Simulation summary

* BaSSeSr [R3m], (101̄1) surface, terminated by half a plane of Se over Ba and, on the other side, terminated by half a plane of Se over Sr: r2SCAN+rVV10 γ_avg 0.85 J m-2, position of filled surface states above the valence band edge 0.57 eV, mean surface stress (f_xx + f_yy)/2 (tension positive) 0.1 N/m